Calculated properties

Q: What does r2SCAN meta-GGA give for AsCTi3 (No. 63)?
A: The elastic stiffness constant C44 is 106 GPa, the elastic stiffness constant C55 is 133 GPa and the elastic stiffness constant C66 is 146 GPa.

Task: estimate the r2SCAN meta-GGA result for AlCo6Si (No. 123).
Answer: elastic stiffness constant C11 382 GPa, elastic stiffness constant C12 77.5 GPa, elastic stiffness constant C13 166 GPa, elastic stiffness constant C33 288 GPa, elastic stiffness constant C44 150 GPa and elastic stiffness constant C66 61.1 GPa

Task: estimate the r2SCAN meta-GGA result for GaNi4Si (No. 26).
Answer: elastic stiffness constant C11 329 GPa, elastic stiffness constant C12 167 GPa, elastic stiffness constant C13 144 GPa, elastic stiffness constant C22 337 GPa, elastic stiffness constant C23 123 GPa and elastic stiffness constant C33 292 GPa

Q: What does r2SCAN meta-GGA give for AgInZnZr (No. 47)?
A: The elastic stiffness constant C44 is 50.4 GPa, the elastic stiffness constant C55 is 73.7 GPa and the elastic stiffness constant C66 is 65.5 GPa.

Task: estimate the r2SCAN meta-GGA result for Pt4Y3 (No. 148).
Answer: elastic stiffness constant C15 -3.8 GPa

Task: estimate the r²SCAN+rVV10 result for C32H36N2 (No. 2).
Answer: elastic stiffness constant C24 0.4 GPa, elastic stiffness constant C25 1.0 GPa, elastic stiffness constant C26 1.3 GPa, elastic stiffness constant C34 -0.9 GPa, elastic stiffness constant C35 7.9 GPa and elastic stiffness constant C36 0.9 GPa

Q: What does r2SCAN meta-GGA give for C2V5 (No. 15)?
A: The elastic stiffness constant C46 is -12.4 GPa.

Q: What does r2SCAN meta-GGA give for PRhSe (No. 14)?
A: The elastic stiffness constant C11 is 266 GPa, the elastic stiffness constant C12 is 71.7 GPa, the elastic stiffness constant C13 is 67.3 GPa, the elastic stiffness constant C22 is 339 GPa, the elastic stiffness constant C23 is 71.7 GPa and the elastic stiffness constant C33 is 297 GPa.